First-principles data

When GaSi2Sb (space group R-3m) is calculated with r2SCAN+rVV10, the formation energy is 0.0 eV/atom.

When ordered Mg0.25Hg0.75O (space group C2) is calculated with r2SCAN+rVV10, the formation energy is -1.1 eV/atom.